[r2SCAN+DMFT at 600 K, paramagnetic] SmMoO3 (Pnma), double counting: following, kelvin: 600 (remark: 4f levels left out; 4f moments left out): calculated paramagnetic-phase band gap from dynamical mean-field theory = 1.6 eV, largest long-lived local moment of the paramagnet along a single axis from dynamical mean-field theory = 2.67 μB, largest single-axis instantaneous local moment from dynamical mean-field theory = 2.85 μB
[r2SCAN+DMFT at 600 K, paramagnetic] NiTe2O5 (Pnma), double counting: following, kelvin: 600: calculated paramagnetic-phase band gap from dynamical mean-field theory = 4.2 eV, largest long-lived local moment of the paramagnet along a single axis from dynamical mean-field theory = 1.88 μB, largest single-axis instantaneous local moment from dynamical mean-field theory = 1.92 μB
[r2SCAN+DMFT at 600 K, paramagnetic] VO (Pmmn), double counting: following, kelvin: 600: calculated paramagnetic-phase band gap from dynamical mean-field theory = 2.5 eV, largest long-lived local moment of the paramagnet along a single axis from dynamical mean-field theory = 2.86 μB, largest single-axis instantaneous local moment from dynamical mean-field theory = 2.94 μB
[r2SCAN+DMFT at 600 K with a fixed double counting, paramagnetic] V2B2C (R-3m), double counting: fixed, kelvin: 600: calculated paramagnetic-phase band gap from dynamical mean-field theory = 0.0 eV, DMFT mass enhancement = 1.23
[r2SCAN+DMFT at 600 K, paramagnetic] Ta3TiSr4O12 (P4/mmm), double counting: following, kelvin: 600: calculated paramagnetic-phase band gap from dynamical mean-field theory = 0.0 eV, DMFT mass enhancement = 1.14
[r2SCAN+DMFT at 600 K, paramagnetic] NiMg3O4 (Pm-3m), double counting: following, kelvin: 600: calculated paramagnetic-phase band gap from dynamical mean-field theory = 5.4 eV, largest long-lived local moment of the paramagnet along a single axis from dynamical mean-field theory = 1.87 μB, largest single-axis instantaneous local moment from dynamical mean-field theory = 1.90 μB
[r2SCAN+DMFT at 600 K, paramagnetic] Nb4O3N (Pm-3m), double counting: following, kelvin: 600: calculated paramagnetic-phase band gap from dynamical mean-field theory = 0.0 eV, DMFT mass enhancement = 1.22, largest long-lived local moment of the paramagnet along a single axis from dynamical mean-field theory = 0.22 μB
[r2SCAN+DMFT at 600 K with a fixed double counting, paramagnetic] V4Cu3CaO12 (R-3), double counting: fixed, kelvin: 600: calculated paramagnetic-phase band gap from dynamical mean-field theory = 0.0 eV, largest long-lived local moment of the paramagnet along a single axis from dynamical mean-field theory = 0.40 μB, largest single-axis instantaneous local moment from dynamical mean-field theory = 1.59 μB
[r2SCAN+DMFT at 600 K with a fixed double counting, paramagnetic] Ba2Nb5V3O12 (Cmmm), double counting: fixed, kelvin: 600: calculated paramagnetic-phase band gap from dynamical mean-field theory = 0.0 eV
[r2SCAN+DMFT at 600 K, paramagnetic] NiB4O7 (Cmcm), double counting: following, kelvin: 600: calculated paramagnetic-phase band gap from dynamical mean-field theory = 6.4 eV, largest long-lived local moment of the paramagnet along a single axis from dynamical mean-field theory = 1.89 μB, largest single-axis instantaneous local moment from dynamical mean-field theory = 1.92 μB
[r2SCAN+DMFT at 600 K, paramagnetic] NiPbNa2O4 (C2/c), double counting: following, kelvin: 600: calculated paramagnetic-phase band gap from dynamical mean-field theory = 1.9 eV, largest long-lived local moment of the paramagnet along a single axis from dynamical mean-field theory = 1.88 μB, largest single-axis instantaneous local moment from dynamical mean-field theory = 1.91 μB